* Cu2ZnSnSe4 (space group I-42m), Ga substituting for Cu, 1 in 10: DFT-r2SCAN computed largest gap near E_F 0.344 eV, computed occupied-unoccupied gap 0.000 eV; vs observed: undoped Cu2ZnSnSe4 (kesterite): band gap 1.0 eV (direct)
* orthorhombic Co3NiCu3 (space group Imm2, No. 44), (0 1 0)-oriented surface, 8.7 Å film: DFT-r2SCAN computed E_gap 0.00 eV